Relaxed structures from a DFT study of interstitial O at the threading mixed (a+c) dislocation in GaN (P63mc)

They can include metastable forms and reference structures, such as a clean host or a free molecule. Learned potentials proposed many of the starting structures, and made any amorphous part.

The defect in the dipole's cell (Ga336N336O, charge +1, net moment 1 μB), relaxed in r2SCAN:
673
Lattice="19.2073 -19.3712 2.4399 18.9034 19.3712 -3.2153 0 0 10.3674" pbc="T T T"
N 21.717 9.225 -1.778
N 16.993 11.971 -1.838
N 23.347 12.007 -1.796
N 15.565 14.8 -1.756
N 20.19 11.985 -1.748
N 18.764 14.762 -1.638
N 21.938 14.77 -1.631
Ga 28.034 7.479 -1.534
Ga 13.71 10.119 -1.503
Ga 15.304 7.273 -1.359
Ga 26.45 10.185 -1.386
N 20.63 17.541 -1.425
N 17.457 17.559 -1.433
Ga 15.391 12.914 -1.265
Ga 26.607 4.747 -1.158
Ga 24.906 7.447 -1.218
Ga 16.913 10.101 -1.25
Ga 23.302 10.174 -1.185
Ga 24.944 12.931 -1.191
Ga 18.549 7.348 -1.133
Ga 21.751 7.404 -1.09
Ga 20.123 10.137 -1.141
Ga 18.599 12.894 -1.108
Ga 21.787 12.916 -1.085
Ga 23.486 4.681 -0.954
Ga 17.191 15.682 -0.972
Ga 20.322 4.622 -0.917
Ga 20.378 15.676 -0.927
Ga 28.607 2.11 -0.831
Ga 32.155 1.227 -0.656
Ga 25.408 1.989 -0.717
Ga 19.078 18.447 -0.709
Ga 35.319 0.955 -0.648
Ga 19.128 1.83 -0.627
Ga 22.277 1.888 -0.644
Ga 27.23 -0.64 -0.398
N 32.595 4.826 -0.425
Ga 24.185 -0.854 -0.34
N 7.073 4.647 -0.269
Ga 12.846 0.54 -0.127
Ga 34.16 3.768 -0.145
N 10.352 4.575 -0.096
Ga 26.3 -3.585 0.041
Ga 9.877 0.847 0.034
Ga 6.726 0.92 0.043
N 8.859 7.396 -0.038
Ga 3.559 0.925 0.053
N 10.529 10.19 0.147
N 29.519 4.849 0.222
N 31.577 -4.517 0.348
Ga 16.802 -3.794 0.311
Ga 5.436 3.701 0.269
Ga 8.648 3.667 0.342
N 12.121 7.312 0.25
Ga 28.095 -6.331 0.405
N 13.729 4.397 0.427
N 27.966 7.502 0.407
Ga 7.205 6.471 0.47
N 13.737 10.147 0.468
Ga 29.889 -3.615 0.594
Ga 11.925 3.573 0.571
Ga 31.185 4.228 0.617
N 15.333 7.269 0.613
N 26.402 10.204 0.558
N 12.212 -4.758 0.718
Ga 10.425 6.409 0.664
N 24.884 7.436 0.727
N 16.924 10.113 0.715
N 15.387 12.945 0.7
Ga 15.407 -6.579 0.824
Ga 31.374 -6.407 0.849
N 26.58 4.711 0.785
N 18.565 7.33 0.829
N 20.117 10.14 0.815
N 23.277 10.181 0.765
N 24.896 12.962 0.758
N 10.65 -7.42 0.869
N 17.122 4.501 0.931
Ga 29.591 6.657 0.853
N 21.754 7.386 0.863
Ga 12.089 9.188 0.909
N 18.581 12.916 0.851
N 21.754 12.938 0.868
N 33.497 -1.712 0.987
N 30.373 -1.526 0.986
N 20.352 4.587 1.042
N 23.509 4.64 0.997
Ga 13.675 6.281 1.043
Ga 28.015 9.306 1.042
N 17.137 15.717 0.988
N 20.328 15.709 1.029
N 28.705 2.026 1.132
Ga 13.721 12.015 1.141
N 7.556 -7.369 1.224
Ga 13.855 -4.05 1.179
N 25.497 1.898 1.241
Ga 15.29 9.156 1.22
N 19.024 18.49 1.246
Ga 12.284 -6.569 1.323
N 9.23 -4.652 1.258
Ga 33.197 -3.608 1.292
N 35.322 0.998 1.311
N 32.102 1.178 1.299
N 19.162 1.785 1.331
N 22.326 1.847 1.313
Ga 26.492 6.56 1.29
Ga 24.877 9.27 1.328
N 16.005 1.641 1.35
Ga 28.172 3.863 1.36
Ga 16.954 6.394 1.414
Ga 18.518 9.197 1.417
Ga 16.952 11.971 1.382
Ga 23.344 12.006 1.438
Ga 10.697 -9.221 1.481
N 6.167 -4.593 1.492
N 27.404 -0.834 1.542
Ga 20.186 6.457 1.547
Ga 23.363 6.499 1.506
Ga 21.718 9.237 1.453
Ga 20.167 11.982 1.479
Ga 15.461 14.781 1.45
N 11.199 -1.975 1.559
N 24.24 -0.905 1.613
Ga 15.583 3.515 1.581
Ga 18.714 14.744 1.582
Ga 21.909 14.756 1.599
N 8.056 -1.837 1.681
N 14.76 -1.363 1.699
N 17.902 -1.053 1.718
N 21.08 -0.956 1.656
Ga 35.122 -0.892 1.736
Ga 18.798 3.657 1.741
Ga 25.119 3.761 1.659
Ga 9.169 -6.489 1.768
Ga 10.835 -3.813 1.843
N 4.894 -1.82 1.761
Ga 31.978 -0.764 1.769
N 12.829 0.575 1.803
Ga 21.983 3.712 1.757
N 34.099 3.796 1.788
Ga 17.408 17.527 1.788
Ga 20.593 17.518 1.801
N 23.052 -3.699 1.947
Ga 27.175 1.075 1.947
N 19.886 -3.743 2.018
N 26.284 -3.664 1.999
N 6.749 0.95 1.997
N 9.892 0.891 1.986
N 3.582 0.951 2.008
Ga 23.961 0.973 2.025
N 23.059 -14.719 2.127
Ga 7.771 -3.696 2.129
Ga 17.661 0.835 2.1
Ga 20.796 0.921 2.069
Ga 30.471 1.917 2.089
Ga 33.793 1.923 2.086
N 19.887 -14.72 2.185
N 21.634 -6.478 2.194
N 24.832 -6.445 2.195
N 16.78 -3.877 2.249
Ga 14.65 0.581 2.247
N 5.46 3.728 2.228
N 21.626 -11.974 2.271
N 24.824 -11.962 2.265
N 23.274 -9.213 2.273
N 26.489 -9.199 2.348
Ga 4.638 -3.68 2.255
Ga 25.867 -1.774 2.336
Ga 28.989 -1.79 2.316
N 8.678 3.707 2.305
N 16.768 -14.663 2.367
N 18.47 -11.968 2.421
N 20.096 -9.242 2.357
N 18.484 -6.532 2.368
N 28.065 -6.441 2.367
Ga 19.55 -1.877 2.434
Ga 22.709 -1.827 2.375
Ga 12.874 -1.391 2.402
Ga 9.703 -0.995 2.384
N 31.038 3.794 2.429
N 7.228 6.496 2.431
Ga 19.595 -18.452 2.521
N 29.584 -3.744 2.477
Ga 16.389 -2.032 2.528
Ga 3.344 -0.917 2.492
Ga 6.517 -0.921 2.452
N 11.955 3.602 2.529
N 16.945 -9.247 2.607
N 10.459 6.435 2.631
Ga 21.466 -15.682 2.722
N 15.345 -11.918 2.726
Ga 21.501 -4.613 2.69
Ga 24.682 -4.567 2.677
Ga 11.558 1.704 2.719
Ga 2.03 1.848 2.732
Ga 8.378 1.824 2.731
Ga 5.203 1.857 2.715
Ga 18.327 -15.682 2.824
N 15.349 -6.554 2.763
N 31.37 -6.375 2.804
Ga 32.685 4.667 2.84
N 29.542 6.563 2.79
Ga 20.059 -12.918 2.935
Ga 23.218 -12.903 2.858
Ga 21.699 -10.147 2.941
Ga 24.873 -10.123 2.929
Ga 23.246 -7.36 2.856
Ga 26.442 -7.341 2.934
Ga 18.396 -4.677 2.854
Ga 27.904 -4.579 2.865
N 12.115 9.198 2.881
N 13.793 -9.228 2.995
Ga 20.096 -7.404 2.95
N 13.736 -3.774 2.998
Ga 7.092 4.62 2.953
N 13.731 6.297 3.02
N 27.971 9.265 2.981
Ga 18.555 -10.161 3.11
Ga 28.085 -10.12 3.071
Ga 10.354 4.534 3.117
N 13.719 12.066 3.109
Ga 16.936 -12.889 3.158
N 12.206 -11.877 3.176
Ga 16.977 -7.432 3.227
Ga 29.69 -7.305 3.213
N 33.112 -3.577 3.246
N 26.443 6.511 3.232
Ga 8.847 7.383 3.179
N 15.312 9.168 3.19
N 12.221 -6.516 3.262
Ga 15.325 -4.715 3.323
N 28.085 3.767 3.304
N 24.853 9.251 3.274
N 16.964 11.992 3.347
Ga 15.423 -10.126 3.43
N 10.639 -9.191 3.422
Ga 31.361 -4.495 3.43
N 16.977 6.38 3.379
N 18.53 9.196 3.377
N 21.713 9.227 3.406
Ga 10.49 10.193 3.361
N 20.178 11.991 3.436
N 23.343 12.008 3.387
N 15.468 14.84 3.42
N 15.531 3.522 3.523
Ga 29.661 4.794 3.49
N 20.177 6.434 3.503
N 23.332 6.469 3.455
Ga 12.077 7.296 3.46
N 18.734 14.77 3.542
Ga 13.848 -12.76 3.566
N 25.051 3.714 3.601
N 21.927 14.772 3.552
Ga 13.846 -7.431 3.658
N 9.108 -6.45 3.712
N 35.066 -0.839 3.692
N 31.998 -0.627 3.715
N 18.758 3.626 3.699
N 21.933 3.67 3.709
Ga 13.755 4.416 3.658
Ga 28.032 7.479 3.653
Ga 13.684 10.156 3.674
N 17.433 17.571 3.747
Ga 12.27 -10.084 3.848
N 10.739 -3.731 3.778
Ga 15.296 7.286 3.822
Ga 26.449 10.184 3.798
N 20.62 17.542 3.758
N 27.045 1.034 3.884
N 30.271 1.398 3.91
Ga 16.901 10.115 3.932
Ga 15.352 12.943 3.914
Ga 12.356 -4.715 3.964
N 17.611 0.792 4.049
N 20.736 0.869 4.022
N 23.88 0.918 3.978
N 33.808 2.056 4.034
Ga 26.6 4.747 4.028
Ga 18.545 7.353 4.05
Ga 24.904 7.447 3.966
Ga 20.118 10.14 4.042
Ga 23.299 10.174 3.998
Ga 24.942 12.931 3.993
Ga 10.713 -7.398 4.114
N 7.703 -3.648 4.075
Ga 17.074 4.556 4.142
Ga 21.749 7.404 4.093
Ga 18.584 12.901 4.076
Ga 21.781 12.917 4.099
N 4.581 -3.641 4.206
Ga 33.409 -1.773 4.188
N 28.878 -1.692 4.243
N 14.611 0.551 4.18
Ga 23.486 4.675 4.227
Ga 17.161 15.696 4.205
N 22.639 -1.883 4.328
N 25.773 -1.834 4.284
N 12.82 -1.323 4.338
N 9.643 -0.943 4.344
Ga 20.32 4.624 4.266
Ga 20.366 15.678 4.255
N 19.492 -1.936 4.388
N 3.287 -0.875 4.446
N 6.457 -0.874 4.408
Ga 28.557 2.119 4.364
N 19.611 -18.422 4.477
Ga 7.578 -7.366 4.466
Ga 9.257 -4.677 4.503
N 16.383 -2.112 4.478
Ga 35.318 0.951 4.536
Ga 32.203 1.198 4.545
Ga 22.274 1.886 4.538
Ga 25.412 1.96 4.453
Ga 19.071 18.452 4.474
N 21.443 -4.658 4.643
N 24.634 -4.604 4.639
Ga 30.258 -0.471 4.576
Ga 15.977 1.717 4.572
Ga 19.124 1.832 4.555
N 21.48 -15.657 4.676
Ga 6.155 -4.608 4.728
Ga 27.246 -0.724 4.739
N 11.495 1.788 4.677
N 1.981 1.891 4.686
N 5.158 1.899 4.67
N 8.338 1.874 4.688
N 18.321 -15.655 4.774
N 23.228 -12.884 4.814
N 23.227 -7.376 4.812
N 18.316 -4.739 4.799
N 27.859 -4.542 4.821
Ga 11.145 -2.064 4.793
Ga 24.174 -0.864 4.84
N 32.546 4.766 4.767
N 20.047 -12.904 4.885
N 21.685 -10.145 4.893
N 24.884 -10.112 4.889
N 20.05 -7.428 4.898
N 26.455 -7.33 4.903
Ga 8.022 -1.872 4.908
Ga 14.729 -1.281 4.936
Ga 17.872 -0.991 4.94
Ga 21.035 -0.915 4.882
N 7.073 4.651 4.916
N 28.108 -10.107 5.038
Ga 4.861 -1.843 4.989
Ga 34.148 3.755 5.044
N 16.892 -12.887 5.102
N 18.515 -10.169 5.055
Ga 12.845 0.541 5.057
N 10.351 4.579 5.088
N 8.861 7.408 5.148
Ga 18.067 -17.521 5.231
N 16.905 -7.471 5.17
N 29.704 -7.285 5.188
Ga 22.999 -3.666 5.175
Ga 26.18 -3.605 5.224
Ga 9.876 0.848 5.218
Ga 3.557 0.925 5.236
Ga 6.724 0.921 5.226
N 15.206 -4.808 5.261
Ga 19.859 -3.705 5.251
Ga 29.429 -3.493 5.266
N 10.535 10.221 5.333
Ga 19.936 -14.76 5.419
Ga 23.095 -14.747 5.356
N 15.357 -10.166 5.372
Ga 21.625 -6.457 5.426
Ga 24.804 -6.419 5.419
N 31.226 -4.389 5.368
N 29.548 4.824 5.42
N 12.119 7.319 5.434
N 13.752 -12.864 5.506
Ga 21.654 -11.988 5.504
Ga 24.834 -11.97 5.492
Ga 23.277 -9.207 5.502
Ga 16.795 -3.795 5.496
Ga 5.435 3.703 5.453
Ga 8.647 3.67 5.526
Ga 16.827 -14.74 5.601
Ga 20.118 -9.239 5.594
Ga 26.476 -9.183 5.573
N 13.771 -7.472 5.598
Ga 18.499 -6.508 5.61
Ga 28.022 -6.366 5.609
N 13.725 4.4 5.609
N 27.976 7.493 5.591
N 13.741 10.151 5.644
Ga 18.513 -11.998 5.659
Ga 7.207 6.478 5.655
N 26.406 10.201 5.741
N 12.207 -10.127 5.787
Ga 11.923 3.575 5.755
Ga 10.425 6.414 5.848
N 15.331 7.27 5.794
Ga 16.985 -9.268 5.85
N 12.209 -4.759 5.902
Ga 31.174 4.082 5.869
N 24.883 7.44 5.91
N 16.928 10.11 5.896
N 23.278 10.181 5.948
N 15.412 12.946 5.88
N 24.9 12.96 5.941
Ga 15.396 -11.978 5.974
Ga 15.404 -6.581 6.009
Ga 31.276 -6.283 5.989
N 26.575 4.725 5.968
Ga 29.604 6.637 6.038
N 18.563 7.329 6.012
N 21.75 7.39 6.045
N 20.118 10.14 5.998
N 18.591 12.916 6.035
N 10.649 -7.423 6.053
N 17.119 4.502 6.113
Ga 12.092 9.197 6.092
N 21.759 12.938 6.052
Ga 13.849 -9.26 6.239
N 33.436 -1.664 6.155
N 20.346 4.59 6.225
N 23.494 4.654 6.176
Ga 13.674 6.282 6.225
Ga 28.019 9.299 6.224
N 17.196 15.725 6.164
N 20.349 15.712 6.21
N 28.616 2.057 6.3
Ga 13.747 12.01 6.308
Ga 12.275 -11.918 6.418
N 7.554 -7.37 6.408
N 9.228 -4.653 6.442
Ga 13.852 -4.05 6.364
N 25.434 1.94 6.407
Ga 15.294 9.154 6.401
N 19.043 18.496 6.427
Ga 12.283 -6.571 6.507
Ga 33.118 -3.529 6.517
N 30.25 -0.422 6.483
N 35.333 1.024 6.498
N 32.222 1.333 6.468
N 16.001 1.641 6.533
N 19.153 1.786 6.514
N 22.304 1.854 6.494
Ga 26.493 6.567 6.474
Ga 24.878 9.272 6.512
Ga 28.172 3.883 6.556
Ga 16.953 6.394 6.597
Ga 18.521 9.195 6.6
Ga 21.719 9.238 6.637
Ga 16.966 11.962 6.564
Ga 23.348 12.006 6.622
Ga 15.562 14.77 6.644
Ga 10.697 -9.223 6.666
N 6.162 -4.593 6.675
N 11.197 -1.976 6.743
N 27.183 -0.699 6.661
Ga 20.184 6.458 6.731
Ga 23.358 6.508 6.689
Ga 20.174 11.979 6.663
N 21.059 -0.954 6.839
N 24.19 -0.892 6.796
Ga 15.583 3.514 6.766
Ga 25.1 3.789 6.837
Ga 18.748 14.743 6.768
Ga 21.922 14.755 6.783
N 4.89 -1.82 6.944
N 8.053 -1.838 6.865
N 14.756 -1.366 6.883
N 17.893 -1.053 6.902
Ga 35.114 -0.863 6.917
Ga 18.794 3.657 6.924
Ga 21.975 3.718 6.94
Ga 9.168 -6.49 6.952
Ga 10.833 -3.814 7.026
Ga 32.044 -0.634 7.013
N 12.827 0.574 6.987
N 34.127 3.853 6.979
Ga 17.438 17.531 6.974
Ga 20.606 17.519 6.985
N 23.036 -3.695 7.134
Ga 27.075 1.159 7.128
N 18.021 -17.468 7.185
N 19.879 -3.745 7.203
N 26.236 -3.613 7.193
Ga 28.842 -1.389 7.221
N 6.749 0.95 7.181
N 9.89 0.891 7.17
N 3.583 0.951 7.191
Ga 23.93 0.985 7.207
Ga 30.355 1.525 7.155
N 23.059 -14.716 7.312
Ga 7.769 -3.696 7.313
N 29.287 -3.303 7.265
Ga 17.656 0.835 7.284
Ga 20.783 0.922 7.253
Ga 33.827 1.996 7.297
N 19.882 -14.722 7.368
N 21.633 -6.48 7.379
N 24.836 -6.43 7.379
N 16.776 -3.879 7.434
Ga 4.633 -3.68 7.438
Ga 14.648 0.58 7.431
N 5.461 3.729 7.411
N 16.753 -14.674 7.545
N 21.625 -11.973 7.456
N 24.828 -11.952 7.451
N 20.094 -9.245 7.542
N 23.277 -9.209 7.457
N 26.501 -9.167 7.537
Ga 25.81 -1.739 7.537
N 8.678 3.707 7.489
N 18.463 -11.974 7.604
N 18.481 -6.536 7.553
N 28.092 -6.335 7.582
Ga 19.539 -1.879 7.619
Ga 22.682 -1.825 7.559
Ga 12.872 -1.391 7.586
Ga 9.701 -0.995 7.568
Ga 6.515 -0.921 7.635
N 7.231 6.499 7.615
Ga 19.593 -18.455 7.704
Ga 16.384 -2.034 7.712
Ga 3.34 -0.916 7.675
N 11.955 3.601 7.712
N 31.049 3.765 7.689
N 16.939 -9.257 7.792
N 10.46 6.434 7.815
Ga 21.464 -15.681 7.906
N 15.327 -11.94 7.913
N 15.348 -6.558 7.947
Ga 21.496 -4.615 7.876
Ga 24.674 -4.554 7.869
N 30.511 -3.185 7.866
Ga 11.557 1.703 7.903
Ga 8.378 1.824 7.914
Ga 2.033 1.851 7.915
Ga 5.203 1.858 7.899
Ga 18.32 -15.684 8.007
Ga 23.22 -12.898 8.043
Ga 23.252 -7.354 8.04
N 31.408 -6.318 7.979
Ga 18.393 -4.68 8.038
Ga 32.67 4.692 8.012
N 29.542 6.57 7.973
Ga 20.057 -12.918 8.119
Ga 21.701 -10.145 8.125
Ga 24.883 -10.108 8.114
Ga 20.096 -7.406 8.134
Ga 26.465 -7.297 8.122
Ga 27.914 -4.442 8.056
Ga 7.093 4.622 8.136
N 12.127 9.189 8.064
N 13.791 -9.234 8.178
N 13.735 -3.777 8.183
N 13.735 6.291 8.204
N 27.972 9.267 8.165
Ga 16.93 -12.896 8.341
Ga 18.553 -10.165 8.293
Ga 28.093 -10.102 8.255
Ga 10.354 4.533 8.3
N 13.788 12.002 8.283
N 12.204 -11.884 8.356
Ga 16.974 -7.439 8.41
Ga 29.727 -7.263 8.395
N 12.221 -6.519 8.446
N 26.445 6.514 8.417
Ga 8.849 7.385 8.362
N 15.331 9.145 8.372
Ga 15.324 -4.719 8.507
N 33.272 -3.559 8.469
N 28.088 3.768 8.496
N 24.855 9.251 8.458
Ga 10.503 10.186 8.543
Ga 15.415 -10.142 8.613
N 10.641 -9.194 8.606
Ga 29.676 4.781 8.644
N 16.984 6.372 8.563
N 23.332 6.473 8.639
Ga 12.08 7.288 8.643
N 18.54 9.188 8.56
Ga 13.824 -12.803 8.746
N 15.534 3.519 8.708
N 20.181 6.432 8.687
Ga 13.846 -7.436 8.842
Ga 31.598 -4.511 8.773
N 25.047 3.732 8.784
Ga 13.758 4.412 8.843
N 9.11 -6.452 8.895
N 35.109 -0.824 8.869
N 32.104 -0.593 8.926
N 18.761 3.623 8.883
N 21.935 3.672 8.894
Ga 12.27 -10.093 9.033
N 10.741 -3.733 8.961
Ga 12.356 -4.717 9.148
O 28.727 -1.314 9.084
N 27.032 1.099 9.092
N 30.271 1.309 9.096
N 17.614 0.791 9.233
N 20.74 0.87 9.207
N 23.887 0.93 9.165
Ga 10.714 -7.401 9.298
N 7.706 -3.649 9.258
N 33.798 2.074 9.258
Ga 17.078 4.552 9.328
N 4.589 -3.641 9.389
Ga 33.483 -1.767 9.398
N 14.613 0.55 9.363
N 22.655 -1.878 9.514
N 25.813 -1.798 9.495
N 12.823 -1.324 9.522
N 9.645 -0.944 9.527
Ga 7.581 -7.368 9.649
N 19.5 -1.934 9.574
N 3.296 -0.874 9.629
N 6.461 -0.875 9.591
N 19.615 -18.419 9.66
Ga 9.259 -4.679 9.686
N 16.388 -2.111 9.663
Ga 30.327 -0.635 9.67
N 21.47 -4.65 9.829
N 24.71 -4.577 9.832
Ga 15.98 1.715 9.757
N 21.485 -15.655 9.859
Ga 6.161 -4.609 9.911
N 11.497 1.786 9.861
N 1.983 1.892 9.87
N 5.16 1.898 9.854
N 8.34 1.872 9.871
N 18.329 -15.645 9.957
N 23.234 -12.878 9.997
N 23.25 -7.361 9.996
N 18.327 -4.735 9.983
N 28.131 -4.396 10.039
Ga 11.147 -2.065 9.976
N 20.054 -12.897 10.069
N 21.695 -10.138 10.077
N 24.898 -10.096 10.072
N 20.061 -7.421 10.081
N 26.501 -7.287 10.084
Ga 8.025 -1.873 10.092
Ga 14.732 -1.282 10.121
Ga 17.877 -0.991 10.124
Ga 21.044 -0.914 10.067
N 18.523 -10.159 10.238
N 28.118 -10.101 10.221
Ga 4.867 -1.843 10.173
N 16.905 -12.866 10.284
Ga 18.077 -17.511 10.416
N 16.912 -7.465 10.353
N 29.766 -7.283 10.367
N 15.212 -4.807 10.445
Ga 19.874 -3.704 10.434
Ga 23.038 -3.661 10.358
Ga 23.098 -14.743 10.539
Ga 19.943 -14.754 10.602
N 15.363 -10.154 10.554
Ga 21.639 -6.451 10.609
Ga 24.832 -6.403 10.603
N 13.76 -12.838 10.684
Ga 21.66 -11.982 10.687
Ga 24.84 -11.962 10.674
Ga 23.287 -9.198 10.685
Ga 16.847 -14.712 10.789
Ga 18.524 -11.986 10.843
Ga 20.126 -9.233 10.777
Ga 26.493 -9.164 10.754
N 13.774 -7.469 10.782
Ga 18.506 -6.504 10.792
N 12.208 -10.122 10.972
Ga 16.991 -9.261 11.032
Ga 15.402 -11.966 11.15
Ga 13.851 -9.257 11.422
Ga 12.276 -11.914 11.599
N 18.023 -17.462 12.371
